Simulation summary

[DFT-HSE06] oxygen vacancy (V_O) close to the interface between amorphous La2O3 and amorphous HfO2, 0.4 Å into the amorphous HfO2 from interface 2, at a site bonded to 3 Hf + 1 La (remark: one site in one model; a metastable level; not converged with the cell's size; this method missed its lab check): thermodynamic transition level ε(+1/0) relative to the valence band maximum of amorphous La2O3 = 3.51 eV, EC − Et (+1/0, a-La2O3) = 1.21 eV, thermodynamic transition level ε(+1/0) relative to the valence band maximum of amorphous HfO2 = 4.26 eV, EC − Et (+1/0, a-HfO2) = 1.30 eV
[TASK] an O vacancy with 2 N in place of 2 O beside it near the interface of amorphous La2O3 on amorphous SiO2, 0.5 Å into the amorphous La2O3 from interface 1 (remark: one site in one model; a metastable level in HSE06; the same calculation in HSE06 missed its lab check): thermodynamic transition level ε(+1/0) relative to the valence band maximum of amorphous La2O3 = 0.42 eV